Computed values

TPSS predicts that MoSi3C4 in P3m1 has a density of states within about 0.2 eV of the Fermi level of 0.240 states/eV per atom.
TPSS predicts that HfTaNbC3 in P3m1 has a density of states within about 0.2 eV of the Fermi level of 0.275 states/eV per atom.
PBE gives TaVCN in R3m a density of states within about 0.2 eV of the Fermi level of 0.434 states/eV per atom and a mean Fermi velocity of 4.626 10⁵ m/s.
PBE predicts that HfNb2CN2 in P3m1 (+3% biaxial strain in the (0001) plane) has a density of states within about 0.2 eV of the Fermi level of 0.388 states/eV per atom.
LDA predicts that HgGeO3 in R32 (at 3 GPa) (remark: doubtful) has a density of states within about 0.2 eV of the Fermi level of 0.032 states/eV per atom.
revPBE predicts that a sheet of InAlSTe2 has a density of states within about 0.2 eV of the Fermi level of 0.283 states/eV per atom.
r2SCAN predicts that Ti3MoN2 in Imm2 (-3% biaxial strain in the (001) plane) has a density of states within about 0.2 eV of the Fermi level of 0.600 states/eV per atom.
LDA predicts that molybdenum monocarbide in P63/mmc has a density of states within about 0.2 eV of the Fermi level of 0.392 states/eV per atom.